DFT-PBEsol run on c-BN, Sn(i), in the energetically most favorable arrangement on its migration route (remark: a rival form or path lies close; not checked against measurements) finished: relaxation volume for q = +2, EF at the VBM = 26.6 Å³, relaxation volume at charge +2, Fermi level at the bottom of the conduction band = 27.5 Å³
LAK on r²SCAN geometries run on GaN (P63mc) with Bi on 6.25% of the N sites (2.7×10²¹ cm⁻³), periodic array of neutral dopants, at the undoped r2SCAN lattice, no spin-orbit coupling (remark: not checked against measurements; other states lie between the host-like edges; the doped cell is a semimetal) finished: calculated gap between occupied and unoccupied bands of the doped supercell at the sampled k-points = 0.000 eV
binary-encounter-Bethe (BEB) theory on G0W0 levels//ωB97X-D3(BJ) run on gaseous TiEtCl3, name: trichloro(ethyl)titanium (remark: not checked against measurements) finished: Maxwellian-averaged ionization rate coefficient at an electron temperature of 2 eV = 3.3e-16 m³/s, Maxwellian-averaged ionization rate coefficient at an electron temperature of 3 eV = 3.3e-15 m³/s, Maxwellian-averaged ionization rate coefficient at an electron temperature of 5 eV = 2.5e-14 m³/s, Maxwellian-averaged ionization rate coefficient at an electron temperature of 10 eV = 1.3e-13 m³/s
rev-vdW-DF2 run on clean hexagonal La2O3(0001) slab, ordered monolayer of the phosphonic acid C10H6F17O3P (R-PO(OH)2 → RPO3H* + H*, R = 1H,1H,2H,2H-perfluorodecyl, H* on a surface anion), molecules packed at 2.99 per nm², 2 to a cell (remark: this kind of calculation missed its lab check; such changes were mostly too negative; protons moved, so the layer isn't quite the equation's product; includes a rearrangement of the surface) finished: change in work function after coating, taken as the vacuum-level step with band bending neglected = 1.19 eV
TASK run on interstitial H near the interface of SiO2 on GaN(1-100), 3.5 Å into the amorphous SiO2 from interface 2, bonded to 1 O at charge +1, bonded to 1 Si at charge -1 (remark: one site in one model; a metastable level in HSE06; the same calculation in HSE06 missed its lab check) finished: trap energy ET − EV for the 0/-1 transition, with respect to the GaN valence band = 0.39 eV
RPBE on r²SCAN+rVV10 geometries run on a shorted capacitor of polar (Pca21) ZrO2 (001) between W(110) electrodes, 8 cation planes thick, bcc W strained to fit the film, abrupt single-domain model, polarization counted from cubic fluorite, with 1/2 F added for each outermost cation at its top interface, polarized toward the top interface (remark: not checked against measurements; includes any change in the interface's reconstruction) finished: energy change from the stoichiometric interface (relative to F2 at 0 K, uncorrected) = -3.41 eV per F added
hybrid DFT (HSE06) run on interstitial O near the interface of SiO2 on Si0.5Ge0.5(001) strained to Si, 0.1 Å into the Si0.5Ge0.5 from interface 1, bonded to 2 Si at charge 0, bonded to 2 Si at charge -2 (remark: one site in one model; its rebonding leaves an atom further out short of a bond) finished: net spin polarization N↑ − N↓ in charge state -2 = 0.00 μ_B, nearest-neighbour distance of the O atom (O–Si), q = -2 = 1.651 Å, IAO atomic charge of O for the defect in charge state -2 = -0.91 e
r²SCAN+rVV10 on rev-vdW-DF2 geometries run on bare monoclinic WO3(001), ordered monolayer of the phosphonic acid C6H2F5O3P (R-PO(OH)2 → RPO3H* + H*, R = pentafluorophenyl, H* on a surface anion), 3.69 molecules per nm², 2 per cell (remark: not checked against measurements; protons moved, so the layer isn't quite the equation's product) finished: average reaction energy per adsorbate (uncoated surface and gas as reference, negative = favourable) = -2.42 eV
r²SCAN on HSE06 geometries run on MgO (Fm-3m), B on Mg's site next to Sc on Mg's site, charge -1, spin 1/2, about Cs symmetry, nucleus: Sc with 6 O at 2.05 to 2.41 Å and 1 B at 2.38 Å, part of the defect, 2.38 Å from the atom with the most spin finished: Voronoi atomic spin population ρ = 0.137 electrons
PBEsol on rescaled r²SCAN geometries run on Cu (Fm-3m), pair of substitutional Co and P atoms on the Cu sublattice, 108-site supercell, pair separation 2.44 Å, lattice-site separation 2.53 Å, 4 common host neighbors (remark: the same calculation in r2SCAN missed its lab check on indium's pairs in Cu and Ag) finished: pair binding energy (positive when binding is favorable) = 0.233 eV
r²SCAN + transition-state theory with a kT/h prefactor run on Ge dangling-bond defect (three Si nearest neighbors) near the interface of SiO2 with (001)-oriented relaxed Si0.75Ge0.25, 0.5 Å into the Si0.75Ge0.25 from interface 2, total charge 0, reaction: Ge• + HF → Ge-F + H (remark: one path at one site in one model; not checked against measurements) finished: log10 of the ZPE-corrected forward rate constant in s⁻¹ at 125 °C = -8.1, log10 of the ZPE-corrected forward rate constant in s⁻¹ at 400 °C = 0.7, log10 of the ZPE-corrected reverse rate constant in s⁻¹ at 125 °C = 8.3, log10 of the ZPE-corrected reverse rate constant in s⁻¹ at 400 °C = 10.4
DFT (r2SCAN) run on amorphous Ga-Zn oxide (Ga:Zn = 1:2), O atom (bonded to 1 Ga and 3 Zn; 3.67 Å from the defect) at interstitial H (charge -1; as a hydroxyl; nearest metals Zn at 2.4 Å, Zn at 2.5 Å, Zn at 2.6 Å, Zn at 2.6 Å and Ga at 3.2 Å) (remark: such values missed their lab check; a learned potential made the glass; metals trap two of the electrons, and in HSE06 such forms are almost never as stable as charge +1; includes a lasting rearrangement of the glass) finished: electric quadrupole coupling constant C_Q of the O-17 nucleus = 2.36 MHz, quadrupolar asymmetry = 0.80
ωB97X-D3(BJ) run on gas-phase ligand exchange AlF3 + Si(CH3)3(N(CH3)2) → Al(N(CH3)2)F2 + SiF(CH3)3 finished: r_Al–N (new bond in product 1) = 1.75 Å, BO_Mayer(Al–N) of the new bond in product 1 = 1.23, first product's Hirshfeld charge on aluminum = 0.73 e, d(Si–F) of the new bond in the second product = 1.62 Å, Si-F Mayer BO (bond formed, product 2) = 1.07, Hirshfeld (stockholder) charge on the second product's Si atom = 0.45 e
binary-encounter-Bethe (BEB) theory on G0W0 levels//ωB97X-D3(BJ) run on gaseous SiH2, name: silylene (remark: not checked against measurements) finished: peak position of the electron-impact ionization cross section = 52 eV
r²SCAN+rVV10//rev-vdW-DF2 run on WCl6 adsorbed on Si-terminated tetragonal WSi2(112) precovered with 6.4 Cl per nm², 1.24 nm² cell (remark: the same calculation in rev-vdW-DF2 missed its lab check on clean surfaces; the surface itself rearranges; it may split as it lands; a ligand has nearly left the adsorbed molecule; the layer has a lower arrangement that the search missed; may include a further rebuilding of the surface) finished: adsorption energy E_ads (negative = bound) = -0.83 eV
DFT (r2SCAN) run on wurtzite GaN (P63mc), Fe on Ga's site next to Si on Ga's site, charge 0, C1 symmetry, local vibrational mode: the 2nd highest of 8, mainly a stretch of N-Si (remark: may lie within the host's longitudinal optical band) finished: isotopic shift Δν in the harmonic approximation (³⁰Si relative to ²⁸Si at the Si atom of the defect) = -6.0 cm^-1, harmonic ¹⁴N → ¹⁵N isotope shift for an N atom 1.79 Å from the defect Si atom = -14.8 cm^-1